Crystal & Space group & System & Functional & Remark & Result \\
\hline
SiBr$_2$Cl$_2$* → SiBrCl$_2$* + Br* on C49 TiSi$_2$(021) (Si-terminated, a < c < b setting) & - & - & r2SCAN+rVV10//rev-vdW-DF2 & the same calculation in rev-vdW-DF2 missed its lab check; the saddle is mainly another motion than the bond's breaking & activation energy from the adsorbed reactant 0.59 eV; transition-state energy referenced to the vapor-phase reactant 0.18 eV \\
polar Pca2₁ phase of HfO$_2$ with 12.5 cat.% La and compensating vacancies on 3.12% of O sites & - & mechanically free, single Hf$_{28}$La$_4$O$_{62}$ SQS, monodomain, long axis as 1, polarization as 3, sign of P taken from the fluorite reference & LDA & not checked against measurements; the polar phase is strongly distorted & piezoelectric stress constant e33 -0.21 C/m²; piezoelectric stress constant e31 -0.61 C/m²; piezoelectric stress constant e32 -1.00 C/m²; piezoelectric stress constant e15 0.21 C/m²; piezoelectric stress constant e24 0.72 C/m² \\
gas-phase dissociative ionization e⁻ + SnCl2(NMe2)2 → SnCl2(NMe2)⁺ + NMe2 + 2 e⁻ & - & - & r2SCAN-D4//ωB97X-D3(BJ) & not checked against measurements & thermochemical reaction threshold ΔE(0 K) 9.87 eV \\
hydroxylated h-La$_2$O$_3$(0001) with 10.0 OH nm⁻² & - & Hf atom (in C6H18HfN3; bonded to 3 N, and to 3 O of the surface) of the adsorbed product of the step O-H* + Hf(NMe2)4 → O-Hf(NMe2)3* + HNMe2, surface coverage 0.83 nm⁻² & HSE06 ΔSCF on r2SCAN+rVV10 geometries & not checked against measurements; one of several forms of this termination; the surface is metastable, as it has a lower form; the product may have lower forms; a little less sure, as it converged slowly; less sure for a transition metal in a compound & shift of the Hf 4f7/2 core-electron binding energy (CEBE) from that of Hf bonded to 4 N in an isolated Hf(NMe2)4 molecule -1.51 eV \\
gas-phase ion-pair formation e⁻ + TaEtCl4 → TaEtCl3⁺ (rearranged) + Cl⁻ + e⁻ & - & - & B2GP-PLYP-D3(BJ)//ωB97X-D3(BJ) & not checked against measurements & thermochemical reaction threshold ΔE(0 K) 7.02 eV \\
shorted Hf$_{0.5}$Zr$_{0.5}$O$_2$-based FeCAP (Pca21 phase, (111) orientation) with Rh(111) electrodes & - & single-domain ordered-alloy film of 6 cation layers, abrupt interfaces, fcc-Rh coherently strained to the film, cubic fluorite as the polarization reference & r2SCAN+rVV10 & not checked against measurements & out-of-plane polarization at the film center normalized to the bulk value 105 % \\
bare W(110) & - & O atom (in C5O5W; bonded to C, and to 2 W of the surface) of reacted W(CO)6 (split into C5O5W (on W) and CO (on W)), coverage 0.88 per nm² & RPBE ΔSCF on r2SCAN+rVV10 geometries & its lab check passed, but had no case like this; other products may be lower & O 1s binding energy (referenced to the Fermi level, calibrated to one measured line) 531.39 eV \\
a-InGaZnO (In:Ga:Zn = 2:3:1) & - & metal with a share of the trapped electrons at an O vacancy (charge 0) & LAK on r2SCAN geometries & such values missed their lab check; a learned potential made the glass & mean absolute ⁷¹Ga quadrupolar coupling constant C_Q over 7 sites where that atom is Ga 20.4 MHz; minimum magnitude of C_Q(⁷¹Ga) over 7 such Ga sites 4.9 MHz; maximum absolute ⁷¹Ga quadrupolar coupling constant C_Q among 7 sites where that atom is Ga 40.8 MHz; 1σ spread in the absolute ⁷¹Ga quadrupole coupling constant C_Q across 7 sites where the atom is Ga 11.6 MHz \\
SiClF2 adsorbed on Si-terminated tetragonal MoSi2(112) & - & - & r2SCAN+rVV10//rev-vdW-DF2 & the same calculation in rev-vdW-DF2 missed its lab check; some starts fell apart, so it may be short-lived & energy of formation from HF(g), SiH$_4$(g), HCl(g) and H$_2$(g) -4.49 eV \\
surface reaction MoOF$_4$(ads) + B(ads) → MoOF$_3$(ads) + BF(ads) on Mo(110) & - & - & rev-vdW-DF2 & - & molybdenum-fluorine distance in the activated complex (bond being broken) 1.98 Å; fluorine-boron distance in the activated complex (bond being formed) 2.05 Å; ν$_{imag}$ of the transition state (magnitude, slab frozen) 246 1/cm; total net Bader charge of the adsorbed species in the TS geometry -2.57 e; ZPE correction to E$_a$,fwd -0.03 eV \\
the aqueous cleavage of the Si-H bond of SiH(SiH3)2-H (a cluster model of silicon) by HF & - & 3 further explicit waters, etchant at 1 mol/L, associative path & ωB97M-V/SMD//B3LYP-D4 & this method missed its lab check & overall free-energy barrier ΔG‡ (25 °C, largest climb from the reactants or any earlier minimum) 85.8 kJ/mol; log10 of the reaction rate per bond in 1/s from the Eyring equation at 25 °C with 1 M etchant -2.2; log k$_2$ (Eyring, per bond, k$_2$ in M⁻¹ s⁻¹, 25 °C, infinite dilution) -2.2 \\
CCCHCHCHO(a) → CHCHCHCC(a) + O(a) on the Cu(111) facet & - & - & harmonic transition-state theory on r2SCAN+rVV10//rev-vdW-DF2 & the same calculation in rev-vdW-DF2 missed its lab check on barriers & log10 of the forward rate coefficient in s⁻¹ at 200 °C -2.3; log10 of the forward rate coefficient in s⁻¹ at 300 °C 0.2; log10 of the forward rate coefficient in s⁻¹ at 400 °C 2.0; log10(k$_{rev}$/s⁻¹) at 300 °C, per site at unit coverages 3.0 \\
diamond cubic silicon & Fd$\bar{3}$m, #227 & Sb-vacancy complex (Vac$_{Si}$–Sb$_{Si}$), charge 0, spin 1/2, about Cs symmetry, nucleus: Si with 4 Si at 2.36 Å, 3.83 Å from the atom with the most spin & DD-PBE0 on HSE06 geometries & the ground state is unsure & net unpaired spin inside the atomic Voronoi polyhedron 0.038 electrons \\
Al$_7$N$_8$Sc & Cm, #8 & Sc-site Hf, chemically ordered alloy & DD-RSH-CAM & spin-orbit coupling matters here, and is left out; less sure for a partly filled d or f shell; a lower state may be missing; a charge may not be stable; this method missed its lab check & trap level E$_t$ − E$_v$ (0/-1) 5.99 eV; trap depth E$_c$ − E$_t$ (0/-1) 0.03 eV \\
gas-phase dissociative ionization e⁻ + InH2(NMe3) → InH(NMe3)⁺ + H + 2 e⁻ & - & - & CCSD(T)//ωB97X-D3(BJ) & not checked against measurements & thermochemical reaction threshold ΔE(0 K) 8.37 eV \\
gas-phase dissociative electron attachment e⁻ + Ge(vinyl)4 → Ge(vinyl)3⁻ + C2H3 & - & - & r2SCAN-D4//ωB97X-D3(BJ) & not checked against measurements & thermochemical reaction threshold ΔE(0 K) 1.72 eV \\
Fe-doped monoclinic HfO$_2$ (P21/c) with Fe on 18.8% of cation sites and charge-compensating vacancies on 4.69% of O sites & - & zero stress, one Hf$_{26}$Fe$_6$O$_{61}$ special quasirandom structure (SQS) & PBEsol & not checked against measurements & calculated band gap E$_g$ (counting any defect levels) 0.39 eV \\
gas-phase dissociative ionization e⁻ + Si(NEt2)(OMe)2 → Si(OMe)2 + NEt2⁺ (rearranged) + 2 e⁻ & - & - & B2GP-PLYP-D3(BJ)//ωB97X-D3(BJ) & not checked against measurements & thermochemical reaction threshold ΔE(0 K) 7.00 eV \\
gas-phase reaction W(OEt)6 → W(OEt)5 + OEt & - & - & ωB97M-V//PBE0-D3(BJ) & not checked against measurements & BDE at 298 K 297.6 kJ/mol; Gibbs free energy of reaction at 298 K and 1 bar 234 kJ/mol; Gibbs free energy of reaction at 500 K and 1 bar 189 kJ/mol; Gibbs free energy of reaction at 700 K and 1 bar 145 kJ/mol \\
the gas-phase dissociative ionization e⁻ + Co(SiH3)(CO)2 → Co(SiH3)(CO)⁺ + CO + 2 e⁻ & - & - & ωB97M-V//ωB97X-D3(BJ) & not checked against measurements; a ground state's spin is unsure; spin-contaminated & thermochemical reaction threshold ΔE(0 K) 8.29 eV \\
MoF$_6$ adsorbed on the clean β-Mo$_2$N(001) surface & - & molecular adsorbate, areal density 0.69 nm⁻² & r2SCAN+rVV10 & this method missed its lab check; partly dissociated, with a bond stretched by over 18%; the surface is metastable, as it has a lower form & binding energy to the surface (negative if bound) -4.58 eV \\
Pca2₁ HfO$_2$ with an uncompensated oxygen-vacancy concentration of 3.12% of the O sublattice & - & +2% biaxially strained single-domain (111) film, Hf$_{32}$O$_{62}$ cell, axes 1 and 3 along the long axis and the fluorite-referenced polarization, respectively & r2SCAN & not checked against measurements & stiffness coefficient C44 89 GPa; stiffness coefficient C55 70 GPa; stiffness coefficient C66 117 GPa \\
initially bare CoSi2(111), ending in a Si-Co-Si trilayer, after adsorbing 24.6 F per nm² & - & reaction HF(g) → F(surface) + 1/2 H2(g), A = 1.10 nm² per surface cell & RPBE//r2SCAN+rVV10 & not checked against measurements; a rebuilt layer, which a real surface needn't reach & integral reaction energy at this coverage, averaged from zero coverage -0.79 eV \\
reaction Ru(acac)* → Ru* + acac* on Ru(10-11) & - & acac: acetylacetonate & RPBE//rev-vdW-DF2 & close to its periodic image, so may depend on the cell's size; the barrier may be too low, as DFT didn't follow the whole path & activation energy from the adsorbed reactant 0.87 eV \\